gaseous YCl3(NCMe), name: (acetonitrile)trichloroyttrium
functional: ωB97X-D3(BJ)
Y-Cl distance (center to ligand): 2.456 Å
Y-N distance: 2.405 Å
smallest Cl-Y-Cl angle: 117 degrees
largest Cl-Y-Cl angle: 118 degrees
smallest Cl-Y-N angle: 99 degrees
largest Cl-Y-N angle: 100 degrees